[r2SCAN meta-GGA] Mg3As2I12 (P2/m), (011) surface: surface energy = 0.07 J/m2
[r2SCAN meta-GGA] AgTiS2 (P6_3/mmc), (0001) surface: surface energy = 0.40 J/m2